Calculated properties

| formula | space group | case | theory | net spin moment [μB per atom] |
|---|---|---|---|---|
| hexagonal WVS₂Se₂ | P6̄m2 | - | r2SCAN meta-GGA | 0.2 |
| hexagonal lanthanum iron germanide LaFeGe | P6̄2m | at the lattice parameters of ScFeGe | GGA-PBE | 0.5 |